Calculated properties

Calculations on Sc_Si-Vac_C in 4H-SiC [P6_3mc] (4H polytype, charge -2, spin 1/2, on the hexagonal site of C and the quasi-cubic site of Si, about Cs symmetry, nucleus: Si with 3 C at 1.91 to 1.92 Å, 2.67 Å from the atom with the most spin) with r²SCAN on HSE06 geometries (remark: the isotropic part lacks core polarization) yield a ²⁹Si isotropic hyperfine coupling constant of 27.9 MHz and a silicon-29 dipolar hyperfine coupling constant (A∥ − A_iso)/2 of 1.24 MHz.